[r2SCAN+rVV10] europium-doped ZrO2, monoclinic P21/c polymorph, 12.5% cation-site substitution, 3.12% of O sites vacant as compensation, stress-free, Zr28Eu4O62 SQS supercell, one configuration: ECN(Eu) = 6.7, mean bond length around Eu = 2.324 Å, ECN(Zr) = 6.5, mean bond length around Zr = 2.137 Å, ECN(O) = 3.3, mean bond length around O = 2.151 Å
[r2SCAN+rVV10] antipolar Pbca phase of Hf0.5Zr0.5O2 with Eu substituted on 12.5% of the cation sites and 3.12% of the O sites vacant for charge compensation, stress-free, Hf14Zr14Eu4O62 SQS supercell, one configuration: ECN(Eu) = 6.8, mean bond length around Eu = 2.328 Å, ECN(Hf) = 6.6, mean bond length around Hf = 2.126 Å, ECN(Zr) = 6.6, mean bond length around Zr = 2.144 Å